compound & case & theory & remark & thermodynamic charge transition level ε(0/-1) relative to the valence band maximum of monolayer WS$_2$ [eV] \\
\hline
an S vacancy with added Cl near the interface of amorphous HfO2 on monolayer WS2 & 1.5 Å into the monolayer WS2 from interface 1 & TASK & one site in one model; a metastable level in HSE06; includes a wider rearrangement of the stack; its depth differs with its charge; the same calculation in HSE06 missed its lab check & 1.23 \\